Simulation summary

[PBEsol] C40 NbSi2 [P6422], (0001) surface, 8.8 Å film: mean distance to the nearest neighbour = 2.563 Å, distance between the film's outermost nuclei = 6.600 Å, shortest distance between two atoms = 2.540 Å
[PBE] TaNb₂C₃ (tantalum niobium carbide) [Immm, #71], (001) facet, 14.3 Å thick film: mean distance to the nearest neighbour = 2.188 Å, distance between the film's outermost nuclei = 12.66 Å, shortest distance between two atoms = 2.095 Å
[PBE] SnSi₂O₆ [C2/c, #15], (001) facet, 7.7 Å thick film: mean distance to the nearest neighbour = 1.681 Å, distance between the film's outermost nuclei = 8.892 Å, shortest distance between two atoms = 1.582 Å
[PBE] Si4H, sheet, with F for the outermost H: mean distance to the nearest neighbour = 2.068 Å, height between the outermost atoms = 13.44 Å, distance from a replaced site to the nearest atom of the rest of the film = 1.625 Å
[PBEsol] InGaSb₂ (indium gallium antimonide) [P3m1, #156], (112̄0) facet, 4.5 Å thick film: mean distance to the nearest neighbour = 2.649 Å, distance between the film's outermost nuclei = 3.029 Å, shortest distance between two atoms = 2.605 Å
[PBEsol] Pd₂SiGe [Pmc2₁, #26], (010) facet, 12.3 Å thick film: mean distance to the nearest neighbour = 2.435 Å, distance between the film's outermost nuclei = 11.04 Å, shortest distance between two atoms = 2.359 Å
[PBEsol] Mg-Hg compound Mg₂Hg [Pnma, #62], (100) facet, 12.2 Å thick film: mean distance to the nearest neighbour = 2.879 Å, distance between the film's outermost nuclei = 11.00 Å, shortest distance between two atoms = 2.803 Å
[LDA] NaCl-type HfC, (110) facet, 9.7 Å thick film: mean distance to the nearest neighbour = 2.201 Å, distance between the film's outermost nuclei = 7.943 Å, shortest distance between two atoms = 2.148 Å
[PBEsol] CoNiB [Fmmm], (110) surface, 5.3 Å film: mean distance to the nearest neighbour = 2.017 Å, distance between the film's outermost nuclei = 4.611 Å, shortest distance between two atoms = 1.986 Å
[PBE] ScAu2 [I4/mmm], (001) surface, 13.2 Å film: mean distance to the nearest neighbour = 2.912 Å, distance between the film's outermost nuclei = 11.75 Å, shortest distance between two atoms = 2.910 Å
[PBEsol] ZrTiNbN3 [Imm2], (010) surface, 8.8 Å film: mean distance to the nearest neighbour = 2.121 Å, distance between the film's outermost nuclei = 6.761 Å, shortest distance between two atoms = 2.062 Å
[PBEsol] CaFe₂PAs [I4mm, #107], (100) facet, 7.7 Å thick film: mean distance to the nearest neighbour = 2.336 Å, distance between the film's outermost nuclei = 6.116 Å, shortest distance between two atoms = 2.111 Å
[PBEsol] InGaAsSb [P3m1, #156], (112̄0) facet, 4.3 Å thick film: mean distance to the nearest neighbour = 2.499 Å, distance between the film's outermost nuclei = 2.752 Å, shortest distance between two atoms = 2.408 Å
[PBEsol] Sb, (0001) surface slab, ca. 7 Å thick, outermost antimony exchanged for tin: mean distance to the nearest neighbour = 2.879 Å, height between the outermost atoms = 5.206 Å, distance from a replaced site to the nearest atom of the rest of the film = 2.879 Å
[PBE+D3(BJ)] BiGaTa₂Se₈ (bismuth gallium tantalum selenide) [P2, #3], free-standing 2D crystal, 2-layer-thick film: mean distance to the nearest neighbour = 2.498 Å, height between the outermost atoms = 9.261 Å, mean spacing of the layers = 5.950 Å
[PBEsol] B2 CoFe [Pm3̄m, #221], (110) facet, 7.9 Å thick film: mean distance to the nearest neighbour = 2.390 Å, distance between the film's outermost nuclei = 6.022 Å, shortest distance between two atoms = 2.345 Å
[PBE] LaIr₂As₂ (lanthanum iridium arsenide) [P4/nmm, #129], (100) facet, 4.3 Å thick film: mean distance to the nearest neighbour = 2.550 Å, distance between the film's outermost nuclei = 2.829 Å, shortest distance between two atoms = 2.474 Å
[rev-vdW-DF2] Ge₂SSe [P2₁/m, #11], free-standing 2D crystal, layer number N = 1: mean distance to the nearest neighbour = 2.468 Å, height between the outermost atoms = 2.504 Å, lattice constant a = 3.830 Å, lattice constant b = 4.291 Å
[PBE+D3(BJ)] VSnS4 [P2/m], sheet, 1 layer: mean distance to the nearest neighbour = 2.415 Å, height between the outermost atoms = 2.893 Å, lattice constant a = 3.432 Å, lattice constant b = 6.228 Å
[PBE] SnSiC₂ [P3m1, #156], (112̄0) facet, 6.7 Å thick film: mean distance to the nearest neighbour = 1.938 Å, distance between the film's outermost nuclei = 5.581 Å, shortest distance between two atoms = 1.762 Å
[PBEsol] Ga₃P₂As [P3m1, #156], (112̄0) facet, 3.9 Å thick film: mean distance to the nearest neighbour = 2.309 Å, distance between the film's outermost nuclei = 2.621 Å, shortest distance between two atoms = 2.284 Å
[PBEsol] Sr-Al compound SrAl₄ [I4/mmm, #139], (100) facet, 4.4 Å thick film: mean distance to the nearest neighbour = 2.810 Å, distance between the film's outermost nuclei = 2.435 Å, shortest distance between two atoms = 2.635 Å
[r2SCAN] argutite (GeO₂), (101) facet, 12.1 Å thick film: mean distance to the nearest neighbour = 1.819 Å, distance between the film's outermost nuclei = 11.41 Å, shortest distance between two atoms = 1.747 Å
[PBE+D3(BJ)] CuGaI₄ (copper gallium iodide) [C2/m, #12], free-standing 2D crystal, 3-layer-thick film: mean distance to the nearest neighbour = 2.772 Å, height between the outermost atoms = 16.82 Å, mean spacing of the layers = 6.657 Å